Computed values

Formula  System  Functional  Remark  Energy of the proposed path's top relative to the gas-phase reactant [eV]
reaction Sc(MeCp)3* → Sc(MeCp)2* + (MeCp)* on Al/Sc-terminated Al3Sc(111) precovered with 2.0 (MeCp) per nm²  2.03 nm² surface supercell  optB88-vdW//rev-vdW-DF2  the same calculation in rev-vdW-DF2 missed its lab check on clean surfaces' barriers; the barrier may be too high, as the path starts above the reactants' lowest state; the surface itself rearranges; the layer rearranges into a higher form than its reference, and a lower one may exist; any barrier to entering the layer is left out; no saddle, and the path may rise further  -0.88